DFT results

half-Heusler ScPtSb in F-43m by DFT-r2SCAN → formation energy from the elements -1.31 eV/atom
Ag2SnF7 in C2/c by r²SCAN+rVV10 (remark: the magnetic order is undecided) → maximum atomic magnetic moment μ_max 0.33 μ_B, μ0M 0.09 T, energy gain of the FM state over the most stable alternative spin configuration 0.0 meV per magnetic atom
Na2Cu(SO4)2·6H2O in P21/c by r²SCAN+U+rVV10 (remark: the magnetic order is undecided) → maximum atomic magnetic moment μ_max 0.78 μ_B, μ0M 0.04 T, energy gain of the FM state over the most stable alternative spin configuration 0.0 meV per magnetic atom
tetragonal CaNi2SnAs in I4mm by r²SCAN+DMFT at 600 K with a fixed double counting, paramagnetic → PM-state E_gap (DMFT) 0.0 eV, m*/m_band (DMFT) 1.27, DMFT Sommerfeld coefficient per mole of formula units 8.6 mJ/(mol K²), largest instantaneous local magnetic moment along one axis from DMFT 0.95 μ_B, max. long-lived local moment mz (DMFT, PM phase) 0.07 μ_B
CaGe(BO3)2 in R-3 by DFT-r2SCAN → formation energy from the elements -2.60 eV/atom
NiAs-type CrSb by DFT-r2SCAN → magnetic moment 0.00 Bohr magnetons per atom
FeAlO3 in R3c by the RPA on formation and cohesion (on r²SCAN's orbitals) → compound formation energy from RPA total energies -2.51 eV/atom, E_coh (RPA) 5.48 eV/atom
orthorhombic TiGaGe in Cmcm by DFT-r2SCAN → average volume per atom 15.8 Å³ per atom
trigonal Ti3NbAl2 in P-3m1, (0001) surface plane by DFT-r2SCAN → WF 3.45 eV
hexagonal Ta2Ni3Ga in P6_3/mmc, (10-10) surface plane by DFT-r2SCAN → WF 4.74 eV
orthorhombic TlHgSbTe3 in Cmc2_1 by G0W0 with the Wannier-Mott model (from r²SCAN) (remark: with the binding by the Wannier-Mott model) → energy of the lowest-lying direct excitonic state at the G₀W₀+BSE level 0.91 eV
Ti3Mn2In in P3m1 by DFT-r2SCAN → shear elastic modulus 50 GPa, modulus of elasticity 126 GPa